Si-H bond breaking of Si(GeH3)3-H, modeling SiGe, through acid hydrolysis with H3O⁺ in aqueous medium, 3 more waters included explicitly, 1 mol dm⁻³ etchant, proceeds directly with no adduct; LC-ωPBE-D3(BJ)/SMD//B3LYP-D4 (remark: this method missed its lab check; probably too high, as the hydronium must stay beside the bond); Gibbs energy barrier at 25 °C (largest rise from the reactants or any minimum reached first) 140.1 kJ/mol; log10 of the Eyring rate per bond in s⁻¹ (25 °C, 1 mol/L of etchant) -11.7
tetragonal (P42/nmc) ZrO2 with Ba on 3.12% of the cation sites and W on 3.12% of the cation sites, stress-free, one quasi-random Zr30BaWO64 cell; r²SCAN+rVV10; volume per cation site 34.33 Å³
non-defective Al–Sn bond near the interface of amorphous Al2O3 on the SnO(001) surface, 0.7 Å into the SnO from interface 1, total charge 0, reaction: Al-Sn + HF → Al-F + H-Sn; HSE06+D3(BJ) (remark: one path at one site in one model; may include a change elsewhere in the stack; the end differs between HSE06 and r2SCAN; not checked against measurements); reaction energy (final less initial state) -0.29 eV
amorphous In-Ga-Zn-O (In:Ga:Zn = 2:1:2), In atom (bonded to 6 O; 2.74 Å from the defect) at interstitial H (charge +1; as a hydroxyl; nearest metals Ga at 2.5 Å, Ga at 2.5 Å, Zn at 2.6 Å, In at 2.7 Å and In at 2.7 Å); LAK on r²SCAN geometries (remark: such values missed their lab check, which had only other elements; a learned potential made the glass; includes a lasting rearrangement of the glass); quadrupole coupling C_Q of ¹¹⁵In -199 MHz
step NH3* + O* → NH2* + OH* on Rh(111) with a preadsorbed O coverage of 9.9 nm⁻², in-plane cell area 1.01 nm²; optB88-vdW//rev-vdW-DF2 (remark: not checked against measurements; the layer rearranges into a higher form than its reference, and a lower one may exist; the search may have missed a lower arrangement of the layer); reaction energy (each species adsorbed separately) 0.86 eV
Ta(CH3)2(NH)Cl_ad on N-term. ε-TaN(10-11); RPBE//rev-vdW-DF2 (remark: the same calculation in rev-vdW-DF2 missed its lab check; some starts fell apart, so it may be short-lived); formation energy (against Ta(s), CH4(g), HCl(g), NH3(g) and H2(g)) -2.00 eV
amorphous oxide of In and Zn in the atomic ratio 1:2, In atom (bonded to 5 O; to 6 O without the defect; 2.75 Å from the defect) at an O vacancy holding two H (charge 0; as two H on metals; the missing O was bonded to 2 In and 2 Zn; nearest metals In at 2.1 Å, Zn at 2.2 Å, Zn at 2.4 Å, In at 2.8 Å and Zn at 3.0 Å); LAK on r²SCAN geometries (remark: such values missed their lab check, which had only other elements; a learned potential made the glass; includes a lasting rearrangement of the glass); quadrupole coupling C_Q of ¹¹⁵In 184 MHz
m-ZrO2, Bi(Zr) center, total spin moment of 0 μB in the +1 charge state and 1 μB in the 0 charge state; DFT-HSE06 (remark: one charge is never the lowest (negative U); the host also self-traps holes; such barriers missed their lab check, and real ones can be far lower); classical capture barrier from the configuration-coordinate curves (hole capture at charge 0) 0.35 eV; Marcus capture barrier (hole capture at charge 0) 0.25 eV
Zn_Al near the a-Al2O3/a-InGaZnO4 interface, d = 0.4 Å from interface 2 into a-Al2O3, local coordination 4 × O; HISS (remark: one site in one model; involves a charge at which the stack's own anions bond to each other; not converged with the cell's size; the same calculation in HSE06 missed its lab check); effective correlation energy U (charge 0) -0.37 eV
wet-etch step in which acid hydrolysis with H3O⁺(aq) breaks the B-O bond of B(OH)2-OSi(OH)3 (model cluster for borosilicate glass), 6 added explicit waters, c(etchant) = 1 mol/L, along the associative path; ωB97M-V/C-PCM//B3LYP-D4 (remark: this method missed its lab check; the change with temperature is unreliable; probably too high, as the hydronium must stay beside the bond); log10 of the Eyring rate per bond in s⁻¹ (80 °C, 1 mol/L of etchant) 2.1; log10 of the Eyring rate per bond in s⁻¹ (160 °C, 1 mol/L of etchant) 2.1
amorphous oxide of In and Zn in the atomic ratio 1:1, In atom (bonded to 5 O; to 6 O without the defect; 2.31 Å from the defect) at an O vacancy (charge 0; the missing O was bonded to 3 In; nearest metals In at 2.0 Å, In at 2.3 Å, In at 2.6 Å, Zn at 3.2 Å and Zn at 3.3 Å); DFT-r2SCAN (remark: such values missed their lab check, which had only other elements; a learned potential made the glass; it may ionize in a larger cell); quadrupole coupling C_Q of ¹¹⁵In 233 MHz; field-gradient asymmetry η 0.78
wurtzite AlN (space group P63mc), B on Al's site next to B on Al's site, charge -1, spin 1/2, about C1 symmetry, nucleus: N with 1 B at 1.58 Å and 3 Al at 1.91 to 1.92 Å, 1.58 Å from the atom with the most spin; DFT-HSE06 (remark: this charge is never the stable one); principal ¹⁴N hyperfine value (smallest in size) 11.2 MHz; principal ¹⁴N hyperfine value (middle in size) 11.4 MHz; principal ¹⁴N hyperfine value (largest in size) 17.4 MHz; core-polarization part of the isotropic ¹⁴N hyperfine coupling -0.92 MHz
reaction Ni(CH2CHCH2)(Cp)* → Ni(cyclo[CCHCHCHCH])(CH2CHCH2)* + H* on Ni/Si-terminated NiSi(111) precovered with 7.8 Ni per nm², in-plane cell area 1.16 nm²; rev-vdW-DF2 (remark: this method missed its lab check on clean surfaces' barriers); energy of the transition state relative to the gas-phase reactant -2.93 eV
cubic AlSb, Cu(Al) center; r²SCAN+rVV10; Bader charge of the Cu atom (defect charge -1) 0.02 e; Bader charge of the Cu atom (defect charge -2) -0.02 e
c-Si (Fd-3m) at a substitutional Pb doping level of 3.9×10²⁰ cm⁻³ (atomic fraction 0.781%), without spin-orbit coupling, periodic arrangement of neutral dopant atoms, undoped bulk r2SCAN cell dimensions; TASK on r²SCAN geometries (remark: the same calculation in HSE06 missed its lab check); calculated change in the band gap on doping (between the host-like band edges) -0.045 eV
zincblende GaAs, vanadium-on-gallium substitution, spin-3/2 defect with charge -1 in a roughly C_3v configuration; DFT-HSE06; net spin on all the As atoms 0.04 electrons; net spin on all the Ga atoms 0.18 electrons; net spin on all the V atoms 2.78 electrons